First-principles data

ordered CaMg0.5Zn0.5AsCl (space group No. 11)
functional: HSE06 hybrid DFT
E_f: -1.52 eV atom⁻¹